Calculated properties

We ran r²SCAN+rVV10 on NaCr2Te4 (R-3m) and found that its volume per atom is 25.9 Å^3/atom.
We ran r²SCAN+rVV10 on Ta2NiS6 (Cc, no. 9) and found that its volume per atom is 19.5 Å^3/atom.